DFT results

formula, system, functional, shortest adsorbate–surface Cl–Cu distance [angstrom], maximum change in C–Cl bond length upon adsorption [angstrom], maximum change in C–H bond length upon adsorption [angstrom]
"CH3Cl on unpassivated, bare Cu(111)", "intact molecule, surface coverage 1.14 nm^-2", r2SCAN+rVV10, 2.52, 0.016, 0.003